Calculated properties

| compound | case | functional | remark | isotropic part of the ⁷⁵As hyperfine interaction [MHz] | axial component T of the As-75 hyperfine tensor (A∥ = a_iso + 2T) [MHz] |
|---|---|---|---|---|---|
| zinc-blende gallium arsenide | selenium–vacancy defect pair (SeAs–VGa), charge 0, spin 1, about Cs symmetry, nucleus: As with 4 Ga at 2.45 to 2.47 Å, 4.08 Å from the atom with the most spin, mean of 2 alike | PBEsol on HSE06 geometries | the ground state is unsure; the isotropic part lacks core polarization; in a test radical the isotropic part was over 25% off the all-electron value | 7.51 | 8.23 |